Formula  Space group  Functional  Remark  Formation energy per atom [eV atom⁻¹]
S7SeSn2Ti2  #156  r2SCAN+D3(BJ)  -  -1.03
C8H5ClN4  #2  r2SCAN+D4  -  0.01
Cu2Se4SnSr  #121  PBEsol  -  -0.63
NTi3  #182  r2SCAN  -  -1.10
AlHgY2  #123  PET-OMat-S (machine-learned potential)  -  -0.48
MoPd3Si2  #123  SevenNet-l3i5 (machine-learned potential)  -  -0.17
Al4As3Ga2N3  #156  r2SCAN+D3(BJ)  doubtful: it includes the strain energy of another functional's geometry  -0.52
In4Sn3PbTe4  Pm  optB88-vdW  doubtful: it includes the strain energy of another functional's geometry  -0.16
Cd2Ga3  #166  PBEsol  -  0.09
AsGaInP  #6  r2SCAN  -  -0.40
CsK5P2  P3m1  r2SCAN  -  -0.33
BaNbP2  R-3m  PBEsol  -  -0.85
C3N2NbTi4  #166  OFR2  doubtful: it includes the strain energy of another functional's geometry  -1.38
Au4In3Sb  #13  r2SCAN  -  -0.19
NbSbTi  #107  RPA@r2SCAN  -  -0.40
AlGe4Ni3Y2  #115  MACE-MPA-0 (machine-learned potential)  -  -0.67